Computed values

| crystal | symmetry | system | method | remark | result |
|---|---|---|---|---|---|
| TiRh5Zn2 | I4/mmm, #139 | - | MACE-MPA-0 (machine-learned potential) | - | volume 14.2 Å³ per atom |
| TaSn3TeS5Se2 | Pm | - | r2SCAN+rVV10 | - | computed band gap 0.00 eV |
| Sr6Pt2Au | P-31m | (11-20) surface, 7.4 Å film | r2SCAN+SOC | doubtful: it includes the strain energy of another functional's geometry | surface energy 0.62 J/m² |
| CoGa2Al6 | P-62m, #189 | (10-10)-oriented surface, slab thickness = 17.8 Å | HSE06 | - | computed band gap 0.00 eV |